Simulation summary

[DFT-PBEsol] Ga2PtY2 (C2/m), (010) surface plane, 6.4 Å thick film: surface energy = 1.6 J/m²
[DFT-PBEsol] Ti2PdN (R-3m), (11-20) surface, 5.9 Å film: surface energy = 2.3 J/m²